DFT results

the Nb-Ta-Mo compound Nb2TaMo [Fm-3m] was studied in PET-OMat-S (machine-learned potential), where its mean atomic volume equals 17.6 Å³ per atom.
Within MACE-MPA-0 (machine-learned potential), HfZr5In6 [Immm] is found to have a mean atomic volume of 22.1 Å³ per atom.
Within r²SCAN+D3(BJ), MoReS4 [Pmmn] is found to have a mean atomic volume of 17.7 Å³ per atom.
Within r²SCAN, L12 Mg3In [Pm-3m] is found to have a mean atomic volume of 22.1 Å³ per atom.
Within r²SCAN, Mg4Zr2AgAu3Ga4 [Pm] is found to have a mean atomic volume of 18.8 Å³ per atom.
Ca2NiSi3 [P-62m] was studied in PBEsol, where its mean atomic volume equals 19.0 Å³ per atom.
MgLi2SiSe4 [I-42m] was studied in PET-OMat-S (machine-learned potential), where its mean atomic volume equals 23.9 Å³ per atom.
MgZnGaPN4 [Pc] was studied in PET-OMAD-S+D3(BJ) (machine-learned potential), where its mean atomic volume equals 10.6 Å³ per atom.
Within MACE-MPA-0 (machine-learned potential), potassium zinc antimonide (K4ZnSb2) [R-3m] is found to have a mean atomic volume of 43.7 Å³ per atom.
Within PBEsol, scandium tungsten nitride (ScWN3) [P21/m] is found to have a mean atomic volume of 13.7 Å³ per atom.
WSnS2Se2 [Cm] was studied in rVV10, where its mean atomic volume equals 23.8 Å³ per atom.
ruthenium tungsten oxide (RuWO5) [Pmma] was studied in PBEsol, where its mean atomic volume equals 12.8 Å³ per atom.
Zr6Cu2PN [C2/m] was studied in r²SCAN, where its mean atomic volume equals 18.1 Å³ per atom.
the Ta-W-Mo compound Ta6WMo [I4/mmm] was studied in SevenNet-l3i5 (machine-learned potential), where its mean atomic volume equals 17.7 Å³ per atom.
SrCaAuZn [Amm2] was studied in r²SCAN, where its mean atomic volume equals 28.1 Å³ per atom.
Within PBEsol, strontium platinum nickel oxide (Sr2PtNiO6) [R-3] is found to have a mean atomic volume of 11.6 Å³ per atom.